Formula  Space group  observed  Method  Remark  E$_{form}$ [eV/atom]
yttrium sulfide (Y$_{2}$S$_{3}$)  Pnma, no. 62  Y2S3 (P21/m): formation enthalpy -1180 kJ/mol, or -2.446 eV/atom (298 K)  HSE  -  -2.3
AuAsO$_{3}$  C2/m, no. 12  -  SevenNet-l3i5 (machine-learned potential)  -  -0.8
ordered LaSe$_{0.75}$S$_{1.25}$  P1, no. 1  -  HSE  -  -2.0
Pt$_{3}$Cu  R-3m, no. 166  -  HSE  doubtful: it includes the strain energy of another functional's geometry  -0.1
Ga$_{4}$AlN$_{2}$P$_{3}$  R3m, no. 160  -  PET-OMAD-S (machine-learned potential)  -  -0.3
ordered Ti$_{3}$Fe$_{2}$Al$_{0.5}$In$_{0.5}$  I4/mmm, no. 139  -  GGA-PBEsol  -  -0.4
L21 YAg$_{2}$In  -  -  HSE  doubtful: it includes the strain energy of another functional's geometry  -0.4
Rb2MgClBr3  Immm  -  GGA-PBEsol  -  -1.8
NaIBr$_{3}$  P-1, no. 2  -  WC  doubtful: it includes the strain energy of another functional's geometry  -0.9
Fe$_{3}$CoNi$_{3}$  R3m, no. 160  -  MACE-MPA-0 (machine-learned potential)  -  0.0
Cu4Rh2Al9  R3  -  PET-OMat-S (machine-learned potential)  -  -0.5
TaMo$_{5}$Mn$_{2}$Ru$_{4}$  I4mm, no. 107  -  r²SCAN  -  0.2
Sr2MgS3  P-3m1  -  r²SCAN  -  -2.2
KLiMnCl$_{6}$  P312, no. 149  -  HSE  -  -1.4
HfWO$_{4}$  I4$_{1}$md, no. 109  -  mBEEF  doubtful: it includes the strain energy of another functional's geometry  -2.7
PtCdAg$_{3}$  Cm, no. 8  -  GGA-PBEsol  -  -0.1
Ti8Nb  I4/mmm  -  GGA-PBEsol  -  0.1
YNi$_{4}$Sb$_{2}$  P4$_{2}$/mnm, no. 136  -  PET-OMat-S (machine-learned potential)  -  -0.4
NbO2  P-1  NbO2 (I41/a): formation enthalpy -790 kJ/mol  MACE-MPA-0 (machine-learned potential)  -  -2.5
Pd$_{3}$Se  Cmcm, no. 63  -  r²SCAN+SOC  doubtful: it includes the strain energy of another functional's geometry  -0.2
HfZr$_{4}$Ti$_{2}$N$_{7}$  R3m, no. 160  -  r²SCAN  -  -1.9
MnRu$_{5}$  Amm2, no. 38  -  MS-PBEl  doubtful: it includes the strain energy of another functional's geometry  0.1
V4MoSn  Amm2  -  GGA-PBEsol  -  -0.1
Hf$_{6}$CoIn$_{2}$  P-62m, no. 189  -  BEEF-vdW  -  -0.2